AgHg6F12 (silver mercury fluoride) (space group R-3, #148) by r²SCAN => ε_2^inter(0.5 eV) 4.7, ε_2^inter(0.75 eV) 1.5, ε_2^inter(1 eV) 0.79, ε_2^inter(1.25 eV) 0.60, ε_2^inter(1.5 eV) 0.46, ε_2^inter(2 eV) 0.33
intermetallic Pt2RhGa (space group P4/mmm, #123) by r²SCAN => ε_2^inter(3 eV) 17, ε_2^inter(5 eV) 6.7
AuGe2S2 (space group C2/m, #12) by r2SCAN+rVV10 => ε_2^inter(3 eV) 9.9, ε_2^inter(5 eV) 8.7
HfCoIn5 (space group P4/mmm) by r²SCAN => ε_2^inter(0.5 eV) 35, ε_2^inter(0.75 eV) 24, ε_2^inter(1 eV) 28, ε_2^inter(1.25 eV) 29, ε_2^inter(1.5 eV) 25, ε_2^inter(2 eV) 22
intermetallic TiTa3Mn2 (space group P4/mmm, #123) by r²SCAN => ε_2^inter(3 eV) 22, ε_2^inter(5 eV) 13
CaIn6Sn5 (space group Immm) by r²SCAN => ε_2^inter(0.5 eV) 204, ε_2^inter(0.75 eV) 106, ε_2^inter(1 eV) 80, ε_2^inter(1.25 eV) 57, ε_2^inter(1.5 eV) 47, ε_2^inter(2 eV) 28
intermetallic VRhIr2 (space group Cmcm, #63) by r²SCAN => ε_2^inter(0.5 eV) 46, ε_2^inter(0.75 eV) 39, ε_2^inter(1 eV) 37, ε_2^inter(1.25 eV) 48, ε_2^inter(1.5 eV) 53, ε_2^inter(2 eV) 57
LaPd6Si6 (lanthanum palladium silicide) (space group Ibam, #72) by r²SCAN => ε_2^inter(3 eV) 15, ε_2^inter(5 eV) 8.8